Calculated properties

When an O atom (bonded to 2 In and 1 Ga; 3.04 Å from the defect) at an O vacancy (charge +2; the missing O was bonded to 2 In and 1 Zn; nearest metals In at 2.2 Å, Ga at 2.4 Å, Zn at 2.7 Å, Ga at 3.0 Å and In at 3.0 Å) in InGaZnO4 in the amorphous phase is calculated with DFT-r2SCAN (remark: not checked against measurements; a learned potential made the glass; without the cell's charged background, about 0.2 eV higher per unit of positive charge; with the core hole its sign may differ), the O 1s binding energy shift in the initial-state approximation, relative to the O mean in the pristine film is 0.33 eV and the O 1s binding energy shift in the initial-state approximation, relative to the same atom without the defect is -0.24 eV. When the etch step NF3(g) → F (on 1 Si) + NF2 (near the surface, with no covalent bond to it) (NF3 breaking its N-F bond) on adsorbate-free CoSi2(111) slab with a Si–Co–Si surface trilayer (cell area 1.10 nm²) is calculated with rev-vdW-DF2//r²SCAN+rVV10 (remark: not checked against measurements; the path was followed in a higher electronic state), the reaction energy ΔEr from the isolated reactants to the product is -2.07 eV.